- Pd3B (Pnma): r2SCAN+rVV10//rev-vdW-DF2 (remark: not checked against measurements; counts from a falsely ferromagnetic state of an element) harmonic enthalpy of formation at 298 K -0.280 eV/atom
- beta-Nb2N: rev-vdW-DF2 (remark: not checked against measurements) harmonic enthalpy of formation at 298 K (from solid Nb and N2 gas at 1 bar) -1.032 eV/atom
- WCl6 (R-3): optB88-vdW//rev-vdW-DF2 (remark: not checked against measurements; has imaginary modes) harmonic enthalpy of formation at 298 K (from solid W and Cl2 gas at 1 bar) -1.105 eV/atom
- β-WP2: optB88-vdW//rev-vdW-DF2 (remark: not checked against measurements) harmonic enthalpy of formation at 298 K (from solid W and black phosphorus) -0.369 eV/atom
- B6C (Cmcm): optB88-vdW//rev-vdW-DF2 (remark: not checked against measurements) harmonic enthalpy of formation at 298 K -0.063 eV/atom
- WB4 (P6_3/mmc): r2SCAN+rVV10//rev-vdW-DF2 (remark: not checked against measurements) harmonic enthalpy of formation at 298 K -0.255 eV/atom
- Ir2P (Fm-3m): r2SCAN+rVV10//rev-vdW-DF2 (remark: not checked against measurements) harmonic enthalpy of formation at 298 K (from solid Ir and black phosphorus) -0.459 eV/atom
- CsCl-type RuSi (Pm-3m): rev-vdW-DF2 harmonic enthalpy of formation at 298 K -0.580 eV/atom
- D022 NbAl3: RPBE//rev-vdW-DF2 harmonic enthalpy of formation at 298 K -0.415 eV/atom
- CdI2-type VI2 (P-3m1): optB88-vdW//rev-vdW-DF2 (remark: not checked against measurements; open d shells are described poorly without a U) harmonic enthalpy of formation at 298 K (from solid V and I2 gas at 1 bar) -0.813 eV/atom
- Nb2Al (P42/mnm): RPBE//rev-vdW-DF2 harmonic enthalpy of formation at 298 K -0.297 eV/atom
- HfB12 (Fm-3m): optB88-vdW//rev-vdW-DF2 (remark: not checked against measurements) harmonic enthalpy of formation at 298 K -0.200 eV/atom
- Hf3Al2 (P4_2/mnm): r2SCAN+rVV10//rev-vdW-DF2 harmonic enthalpy of formation at 298 K -0.378 eV/atom
- Ru2Si3 (Pbcn): RPBE//rev-vdW-DF2 harmonic enthalpy of formation at 298 K -0.596 eV/atom
- Ta3I7 (Cmce): rev-vdW-DF2 (remark: not checked against measurements) harmonic enthalpy of formation at 298 K (from solid Ta and I2 gas at 1 bar) -0.724 eV/atom
- Co2Al5 (P6_3/mmc): optB88-vdW//rev-vdW-DF2 harmonic enthalpy of formation at 298 K -0.470 eV/atom